Simulation summary

Formula; Case; Theory; Remark; d(N–Si) at the transition state for the bond being cleaved [Å]; abs(ν_imag) at the TS, rigid slab [cm^-1]; net QTAIM charge on the adsorbate in the transition state [e]; Zero-point energy contribution to the forward activation barrier [eV]
elementary step SiH3N(CH3)2* → N(CH3)2* + SiH3* on the Si-terminated tetragonal MoSi2(112) slab bearing 2.4 (CH3)3CN species per nm²; periodic surface cell of 1.65 square nanometres; rev-vdW-DF2; DFT didn't follow the whole path; 1.89; 87; -0.25; 0.01
SiH3N(CH3)2* → N(CH3)2* + SiH3* on Mo3Si(110) with Si termination and a CO precoverage of 3.0 per nm²; periodic surface cell of 1.35 square nanometres; rev-vdW-DF2; -; 2.35; 322; -0.47; -0.04